Simulation summary

aqueous [Co(P2O7)(H2O)4]²⁻, octahedral, quartet, ligand bound by 2 phosphoryl O; ligand, in any protonation state: pyrophosphate / ωB97M-V/SMD//B3LYP-D4 with no outer waters / Wiberg bond order from Co to the ligand's phosphoryl O 0.20 / lowest Wiberg bond order from Co to water 0.14 / highest Wiberg bond order from Co to water 0.16